Relaxed structures from a DFT study of Ti on Si's site at the perfect screw dislocation in Si (Fd-3m)

They can include metastable forms and reference structures, such as a clean host or a free molecule. Learned potentials proposed many of the starting structures, and made any amorphous part.

The defect in the dipole's cell (Si575Ti), relaxed in r2SCAN:
576
Lattice="20.3435 -18.8596 1.9249 19.8426 18.8596 -1.9245 0 0 15.3992" pbc="T T T"
Si 28.891 9.814 -0.948
Si 13.279 8.975 -0.687
Si 26.658 9.073 -0.723
Si 13.279 6.617 -0.627
Si 24.41 13.007 -0.567
Si 17.764 5.877 -0.46
Si 24.441 5.925 -0.526
Si 19.973 9.039 -0.487
Si 15.501 9.777 -0.547
Si 22.195 9.843 -0.528
Si 15.494 12.136 -0.506
Si 22.186 12.201 -0.475
Si 19.983 6.682 -0.448
Si 17.715 12.934 -0.433
Si 17.794 3.522 -0.324
Si 17.692 15.29 -0.297
Si 19.905 16.103 -0.281
Si 15.736 0.365 -0.035
Si 39.048 0.378 0.028
Si 19.849 18.455 -0.031
Si 5.597 0.439 0.083
Si 28.791 0.502 0.283
Si 13.505 -2.811 0.354
Si 26.689 -2.718 0.358
Si 5.488 2.783 0.357
Si 34.528 3.467 0.402
Si 32.311 2.64 0.527
Si 11.32 -3.702 0.642
Si 7.72 3.508 0.604
Si 11.306 -6.021 0.719
Si 7.713 5.883 0.695
Si 29.128 -6.699 0.803
Si 30.02 6.667 0.857
Si 30.023 9.027 0.928
Si 9.055 -6.686 1.048
Si 9.927 6.655 1.042
Si 9.927 9.019 0.956
Si 31.318 -5.887 1.192
Si 27.772 5.991 1.181
Si 12.156 9.778 1.193
Si 25.547 9.848 1.249
Si 12.206 2.679 1.344
Si 27.767 3.667 1.261
Si 14.409 5.848 1.344
Si 25.544 12.213 1.309
Si 31.105 -3.529 1.442
Si 6.761 -2.667 1.382
Si 16.632 6.648 1.439
Si 23.327 6.706 1.41
Si 16.623 9.005 1.394
Si 23.319 9.063 1.38
Si 18.845 9.807 1.438
Si 14.371 12.923 1.406
Si 4.542 -3.489 1.508
Si 25.577 2.789 1.53
Si 14.426 3.489 1.488
Si 21.107 5.903 1.484
Si 18.834 12.163 1.485
Si 21.053 12.967 1.473
Si 33.424 -2.831 1.613
Si 10.286 -0.55 1.6
Si 18.919 2.735 1.635
Si 21.131 3.546 1.613
Si 21.023 15.321 1.615
Si 25.512 0.429 1.834
Si 33.439 -0.479 1.862
Si 16.783 -0.431 1.948
Si 23.346 -0.386 1.904
Si 35.672 0.348 1.942
Si 2.197 0.414 1.914
Si 12.405 0.355 1.878
Si 18.991 0.385 1.897
Si 6.676 -0.341 2.03
Si 19.155 -16.129 2.19
Si 21.366 -15.315 2.205
Si 27.906 -3.564 2.207
Si 21.283 -3.543 2.194
Si 16.832 -2.784 2.176
Si 23.499 -2.731 2.216
Si 21.343 -12.961 2.331
Si 19.086 -6.702 2.328
Si 21.305 -5.898 2.332
Si 14.62 -3.589 2.284
Si 35.654 2.698 2.279
Si 4.365 3.575 2.283
Si 16.882 -12.223 2.376
Si 23.56 -12.163 2.402
Si 16.875 -9.864 2.423
Si 23.552 -9.809 2.427
Si 19.097 -9.06 2.375
Si 14.631 -5.944 2.416
Si 14.659 -13.029 2.471
Si 25.756 -6.67 2.481
Si 10.153 -2.774 2.51
Si 12.415 -9.091 2.625
Si 25.769 -9.014 2.558
Si 12.416 -6.742 2.63
Si 27.974 -5.893 2.641
Si 31.172 3.473 2.573
Si 8.815 2.867 2.65
Si 31.156 5.841 2.707
Si 28.855 0.497 2.829
Si 8.711 0.561 2.929
Si 28.894 9.826 2.907
Si 7.934 -5.868 3.04
Si 11.06 5.852 3.035
Si 32.492 -6.726 3.111
Si 28.933 2.828 3.091
Si 7.945 -3.499 3.157
Si 11.062 3.485 3.177
Si 13.283 6.64 3.227
Si 26.669 6.708 3.164
Si 13.275 9.004 3.164
Si 26.665 9.068 3.151
Si 24.445 5.927 3.331
Si 15.502 9.785 3.303
Si 22.191 9.836 3.319
Si 15.492 12.142 3.339
Si 24.406 12.997 3.272
Si 17.758 5.87 3.387
Si 19.978 6.676 3.398
Si 19.969 9.033 3.36
Si 22.184 12.194 3.371
Si 17.713 12.942 3.418
Si 34.697 -3.578 3.467
Si 3.39 -2.72 3.49
Ti 29.769 -2.622 3.503
Si 15.566 2.7 3.469
Si 17.782 3.513 3.521
Si 24.465 3.571 3.453
Si 36.916 -2.784 3.565
Si 22.253 2.763 3.557
Si 17.687 15.299 3.556
Si 19.9 16.107 3.575
Si 26.803 -0.351 3.695
Si 3.241 -0.38 3.828
Si 20.109 -0.404 3.849
Si 36.871 -0.43 3.806
Si 15.607 0.357 3.822
Si 22.302 0.412 3.819
Si 39.08 0.385 3.848
Si 19.831 18.458 3.842
Si 13.381 -0.459 3.925
Si 5.407 0.435 3.901
Si 32.532 0.4 3.919
Si 22.498 -16.095 4.103
Si 18.03 -15.35 4.147
Si 17.953 -3.57 4.115
Si 20.166 -2.756 4.086
Si 17.973 -5.924 4.247
Si 24.718 -3.512 4.169
Si 13.489 -2.804 4.202
Si 26.98 -2.695 4.238
Si 5.476 2.794 4.208
Si 18.008 -12.991 4.28
Si 24.692 -12.93 4.33
Si 20.228 -12.183 4.266
Si 20.222 -9.824 4.302
Si 22.446 -9.02 4.339
Si 15.755 -6.727 4.327
Si 22.439 -6.659 4.281
Si 34.545 3.514 4.265
Si 13.543 -12.243 4.442
Si 15.758 -9.084 4.363
Si 24.671 -5.869 4.37
Si 30.427 -0.381 4.413
Si 32.332 2.716 4.418
Si 26.916 -12.145 4.498
Si 13.54 -9.889 4.503
Si 26.917 -9.788 4.503
Si 11.257 -3.527 4.456
Si 7.66 3.686 4.489
Si 11.265 -5.902 4.555
Si 7.673 6.006 4.56
Si 29.145 -9.016 4.74
Si 29.156 -6.646 4.651
Si 30.026 6.647 4.698
Si 9.931 9.04 4.803
Si 30.021 9.012 4.77
Si 9.05 -6.67 4.906
Si 9.924 6.678 4.882
Si 31.402 -5.944 5.014
Si 27.814 5.868 5.036
Si 31.516 -3.599 5.081
Si 27.833 3.487 5.135
Si 12.159 9.793 5.062
Si 25.532 9.869 5.093
Si 6.769 -2.698 5.201
Si 12.215 2.649 5.221
Si 14.409 5.835 5.19
Si 16.625 9.002 5.241
Si 23.313 9.064 5.229
Si 25.529 12.223 5.161
Si 4.547 -3.505 5.345
Si 14.434 3.472 5.34
Si 21.1 5.905 5.331
Si 16.632 6.643 5.289
Si 23.318 6.706 5.258
Si 18.847 9.806 5.286
Si 18.839 12.164 5.331
Si 14.381 12.921 5.264
Si 21.06 12.97 5.321
Si 33.671 -2.781 5.438
Si 8.69 0.532 5.45
Si 25.598 2.772 5.372
Si 18.91 2.737 5.478
Si 21.123 3.549 5.457
Si 21.034 15.327 5.462
Si 25.716 0.425 5.649
Si 6.572 -0.373 5.734
Si 16.781 -0.434 5.749
Si 23.485 -0.381 5.74
Si 33.686 -0.425 5.749
Si 18.972 0.384 5.719
Si 2.196 0.413 5.812
Si 35.849 0.38 5.798
Si 12.3 0.324 5.871
Si 19.169 -16.124 6.033
Si 21.381 -15.314 6.05
Si 21.325 -3.531 6.024
Si 16.826 -2.785 6.014
Si 23.562 -2.726 6.047
Si 14.615 -3.595 6.127
Si 35.691 2.719 6.123
Si 4.361 3.573 6.138
Si 21.358 -12.957 6.179
Si 16.895 -12.201 6.229
Si 19.106 -9.046 6.227
Si 19.097 -6.69 6.181
Si 21.319 -5.886 6.183
Si 14.675 -12.996 6.333
Si 23.577 -12.154 6.251
Si 16.885 -9.846 6.274
Si 23.572 -9.797 6.278
Si 25.799 -6.652 6.338
Si 14.631 -5.949 6.255
Si 12.408 -9.09 6.447
Si 25.8 -9.015 6.407
Si 12.408 -6.733 6.431
Si 28.077 -3.502 6.366
Si 8.823 2.755 6.356
Si 28.028 -5.868 6.52
Si 10.159 -2.884 6.502
Si 31.14 3.487 6.46
Si 31.143 5.855 6.569
Si 28.891 9.812 6.748
Si 10.266 -0.578 6.777
Si 30.393 -0.523 6.837
Si 7.915 -5.864 6.898
Si 30.318 -2.854 6.938
Si 11.043 5.851 6.875
Si 32.497 -6.708 6.994
Si 7.911 -3.499 7.036
Si 11.031 3.482 6.996
Si 26.659 6.716 6.96
Si 13.282 8.973 7.006
Si 26.658 9.067 6.969
Si 28.929 2.762 7.1
Si 13.279 6.616 7.069
Si 24.408 13.006 7.133
Si 17.763 5.878 7.239
Si 24.444 5.918 7.166
Si 19.982 6.683 7.25
Si 19.971 9.04 7.213
Si 15.503 9.775 7.153
Si 22.193 9.843 7.17
Si 15.499 12.132 7.191
Si 22.184 12.202 7.226
Si 3.41 -2.723 7.333
Si 15.581 2.708 7.327
Si 24.462 3.561 7.29
Si 17.719 12.934 7.268
Si 34.741 -3.585 7.355
Si 36.941 -2.778 7.444
Si 22.247 2.76 7.393
Si 17.792 3.524 7.374
Si 17.709 15.288 7.417
Si 19.916 16.103 7.429
Si 22.298 0.405 7.615
Si 32.445 0.353 7.646
Si 13.57 -0.453 7.741
Si 3.371 -0.379 7.686
Si 20.088 -0.405 7.669
Si 26.685 -0.363 7.706
Si 36.885 -0.428 7.71
Si 15.734 0.366 7.662
Si 39.072 0.389 7.725
Si 19.855 18.455 7.672
Si 5.596 0.439 7.782
Si 20.175 -2.755 7.915
Si 22.492 -16.092 7.964
Si 18.055 -15.329 7.994
Si 17.956 -3.564 7.951
Si 24.665 -3.505 8.05
Si 13.499 -2.812 8.049
Si 18.023 -12.977 8.127
Si 20.24 -12.175 8.111
Si 20.229 -9.82 8.149
Si 22.444 -6.661 8.13
Si 17.968 -5.919 8.094
Si 28.779 0.567 8.081
Si 5.488 2.783 8.056
Si 34.543 3.487 8.107
Si 24.693 -12.931 8.189
Si 15.755 -9.078 8.214
Si 22.45 -9.018 8.187
Si 15.748 -6.722 8.177
Si 24.668 -5.862 8.217
Si 26.887 -2.689 8.181
Si 32.326 2.675 8.246
Si 13.532 -12.224 8.297
Si 11.315 -3.703 8.339
Si 7.72 3.506 8.303
Si 26.908 -12.13 8.396
Si 13.527 -9.861 8.352
Si 26.913 -9.78 8.384
Si 11.305 -6.022 8.417
Si 7.713 5.881 8.395
Si 29.153 -6.67 8.522
Si 29.148 -9.034 8.604
Si 30.018 6.674 8.557
Si 30.023 9.031 8.627
Si 9.053 -6.688 8.746
Si 9.927 6.651 8.741
Si 9.927 9.014 8.658
Si 31.366 -5.902 8.887
Si 27.765 6.01 8.88
Si 12.161 9.76 8.891
Si 25.547 9.844 8.943
Si 31.363 -3.531 9.003
Si 12.205 2.679 9.042
Si 27.757 3.693 8.959
Si 14.408 5.85 9.043
Si 25.544 12.21 9.006
Si 6.757 -2.668 9.083
Si 16.632 6.648 9.14
Si 23.327 6.703 9.103
Si 16.622 9.005 9.097
Si 23.319 9.061 9.076
Si 18.844 9.806 9.139
Si 14.377 12.911 9.108
Si 4.537 -3.49 9.21
Si 25.572 2.795 9.227
Si 14.426 3.49 9.187
Si 21.107 5.901 9.179
Si 18.83 12.162 9.19
Si 21.05 12.966 9.177
Si 33.591 -2.801 9.269
Si 10.285 -0.551 9.299
Si 18.918 2.735 9.33
Si 21.131 3.544 9.305
Si 21.019 15.319 9.329
Si 25.499 0.435 9.532
Si 33.505 -0.456 9.571
Si 16.782 -0.43 9.642
Si 23.336 -0.382 9.602
Si 2.2 0.414 9.615
Si 12.405 0.354 9.576
Si 18.989 0.385 9.588
Si 35.721 0.364 9.643
Si 6.673 -0.342 9.729
Si 19.166 -16.118 9.89
Si 21.376 -15.305 9.905
Si 21.282 -3.541 9.879
Si 16.829 -2.784 9.861
Si 23.495 -2.726 9.909
Si 21.353 -12.95 10.031
Si 19.089 -6.699 10.025
Si 21.308 -5.894 10.028
Si 14.617 -3.588 9.976
Si 35.665 2.708 9.981
Si 4.364 3.571 9.983
Si 16.891 -12.213 10.076
Si 23.571 -12.148 10.102
Si 16.88 -9.857 10.122
Si 23.569 -9.791 10.129
Si 19.101 -9.055 10.074
Si 14.63 -5.943 10.113
Si 14.668 -13.013 10.173
Si 25.792 -6.628 10.191
Si 28.05 -3.492 10.237
Si 10.153 -2.775 10.208
Si 12.415 -9.088 10.325
Si 25.788 -8.984 10.263
Si 12.416 -6.74 10.329
Si 8.815 2.864 10.349
Si 31.158 3.492 10.282
Si 28.027 -5.861 10.378
Si 31.155 5.854 10.409
Si 8.709 0.559 10.629
Si 28.789 0.579 10.565
Si 28.893 9.829 10.607
Si 7.933 -5.869 10.738
Si 11.061 5.846 10.734
Si 32.507 -6.75 10.813
Si 28.907 2.885 10.809
Si 7.945 -3.5 10.856
Si 30.245 -2.771 10.936
Si 11.063 3.481 10.876
Si 13.283 6.638 10.93
Si 26.663 6.718 10.866
Si 13.273 9.001 10.871
Si 26.663 9.075 10.852
Si 24.44 5.933 11.029
Si 15.499 9.784 11.008
Si 22.193 9.834 11.017
Si 24.407 12.994 10.971
Si 24.456 3.579 11.148
Si 17.758 5.869 11.086
Si 19.979 6.674 11.096
Si 19.97 9.031 11.06
Si 15.483 12.142 11.053
Si 22.185 12.192 11.071
Si 17.704 12.941 11.125
Si 34.704 -3.594 11.189
Si 3.388 -2.723 11.197
Si 15.566 2.7 11.169
Si 17.784 3.512 11.219
Si 36.917 -2.788 11.279
Si 22.245 2.769 11.254
Si 17.661 15.296 11.28
Si 19.882 16.103 11.288
Si 26.751 -0.336 11.413
Si 3.24 -0.382 11.531
Si 20.096 -0.402 11.543
Si 36.882 -0.434 11.515
Si 15.608 0.357 11.521
Si 22.285 0.419 11.513
Si 13.382 -0.458 11.624
Si 5.405 0.432 11.603
Si 32.499 0.357 11.596
Si 39.087 0.382 11.553
Si 19.826 18.453 11.551
Si 22.498 -16.096 11.804
Si 18.039 -15.343 11.849
Si 17.936 -3.571 11.801
Si 20.139 -2.755 11.763
Si 17.969 -5.925 11.942
Si 24.624 -3.493 11.897
Si 13.493 -2.803 11.899
Si 30.378 -0.553 11.858
Si 5.474 2.79 11.908
Si 18.012 -12.987 11.98
Si 24.689 -12.935 12.029
Si 20.231 -12.181 11.966
Si 20.221 -9.824 12.001
Si 22.443 -9.021 12.038
Si 15.752 -6.727 12.025
Si 22.433 -6.663 11.979
Si 26.841 -2.669 12.003
Si 34.523 3.488 11.966
Si 13.543 -12.238 12.143
Si 15.757 -9.083 12.062
Si 24.653 -5.855 12.068
Si 32.301 2.682 12.112
Si 26.911 -12.155 12.197
Si 13.539 -9.886 12.204
Si 26.91 -9.8 12.204
Si 11.26 -3.526 12.155
Si 7.659 3.68 12.189
Si 11.266 -5.9 12.254
Si 7.67 5.998 12.259
Si 29.138 -9.048 12.45
Si 29.143 -6.69 12.369
Si 30.021 6.655 12.4
Si 9.928 9.018 12.506
Si 30.021 9.017 12.472
Si 9.05 -6.667 12.605
Si 9.922 6.662 12.585
Si 31.391 -6.023 12.718
Si 27.804 5.891 12.747
Si 31.386 -3.706 12.816
Si 27.811 3.518 12.848
Si 12.149 9.784 12.772
Si 25.532 9.87 12.797
Si 6.772 -2.699 12.902
Si 12.216 2.648 12.922
Si 14.409 5.835 12.893
Si 16.624 9.001 12.944
Si 23.313 9.064 12.93
Si 25.53 12.224 12.862
Si 4.551 -3.507 13.046
Si 14.435 3.472 13.042
Si 21.099 5.906 13.032
Si 16.633 6.641 12.99
Si 23.317 6.707 12.96
Si 18.848 9.804 12.986
Si 18.838 12.162 13.033
Si 14.357 12.922 12.975
Si 21.06 12.968 13.021
Si 33.573 -2.819 13.117
Si 25.577 2.793 13.076
Si 8.691 0.53 13.15
Si 18.91 2.737 13.179
Si 21.121 3.551 13.158
Si 21.035 15.326 13.163
Si 25.671 0.451 13.349
Si 33.656 -0.46 13.429
Si 6.573 -0.374 13.435
Si 16.779 -0.433 13.45
Si 23.447 -0.371 13.442
Si 18.969 0.385 13.421
Si 2.192 0.408 13.516
Si 35.822 0.356 13.493
Si 12.303 0.323 13.571
Si 19.169 -16.127 13.735
Si 21.241 -3.538 13.717
Si 16.826 -2.784 13.713
Si 23.437 -2.72 13.734
Si 21.38 -15.318 13.751
Si 14.616 -3.594 13.827
Si 35.676 2.697 13.82
Si 4.357 3.566 13.839
Si 21.354 -12.963 13.879
Si 16.884 -12.214 13.929
Si 19.095 -9.056 13.925
Si 19.083 -6.7 13.878
Si 21.299 -5.894 13.877
Si 14.663 -13.015 14.032
Si 23.572 -12.162 13.951
Si 16.875 -9.858 13.974
Si 23.562 -9.806 13.977
Si 25.775 -6.665 14.028
Si 14.631 -5.948 13.955
Si 27.992 -3.509 14.031
Si 12.408 -9.088 14.148
Si 25.788 -9.026 14.104
Si 12.408 -6.731 14.131
Si 8.824 2.754 14.057
Si 27.996 -5.877 14.213
Si 10.164 -2.884 14.202
Si 31.125 3.477 14.153
Si 31.137 5.847 14.265
Si 30.366 -0.614 14.372
Si 10.269 -0.578 14.478
Si 7.917 -5.864 14.598
Si 11.044 5.847 14.578
Si 32.478 -6.718 14.72
Si 7.917 -3.498 14.736
Si 30.226 -2.919 14.67
Si 11.032 3.479 14.699
Si 26.657 6.723 14.673
Si 28.918 2.741 14.788
Si 3.411 -2.724 15.032
Si 15.583 2.707 15.029
Si 24.455 3.57 15
Si 34.627 -3.586 15.081
Si 22.242 2.767 15.099
Si 36.861 -2.789 15.155
Si 32.385 0.309 15.3
Si 22.288 0.414 15.326
Si 13.571 -0.452 15.443
Si 3.372 -0.38 15.387
Si 20.082 -0.404 15.376
Si 26.651 -0.367 15.382
Si 36.853 -0.439 15.414
Si 20.155 -2.755 15.631
Si 22.488 -16.098 15.665
Si 18.042 -15.344 15.692
Si 17.943 -3.565 15.662
Si 24.521 -3.538 15.692
Si 18.012 -12.991 15.827
Si 20.229 -12.188 15.811
Si 20.215 -9.834 15.848
Si 22.417 -6.682 15.826
Si 17.964 -5.922 15.796
Si 24.687 -12.939 15.888
Si 15.752 -9.083 15.914
Si 22.433 -9.035 15.884
Si 15.745 -6.725 15.878
Si 24.632 -5.888 15.905
Si 13.526 -12.232 15.996
Si 26.902 -12.142 16.094
Si 13.524 -9.867 16.052
Si 26.901 -9.795 16.079
Si 29.135 -9.055 16.298
